Compound  Symmetry  System  Functional  Remark  Result
SnC  P63mc  (10-10) surface, 9.2 Å film with H-terminated surfaces  DFT-PBE  -  ionization potential 4.52 eV
Nb2Se3SBr4  Cm  -  PBE+D3(BJ)  -  formation energy -0.91 eV per atom
HfZr3O8  Amm2  neutral oxygen vacancy defect (v_O) (site 6 of 6), 24-atom host supercell  DFT-PBE  -  largest shift of a host atom 0.096 Å
WNbSe3Te  P3m1  neutral selenium vacancy defect (v_Se) (site 2 of 3), pure-element reservoirs, 24-atom supercell  PET-MAD-S 1.6 (machine-learned potential)  doubtful: it includes the strain energy of another functional's geometry  formation energy 2.88 eV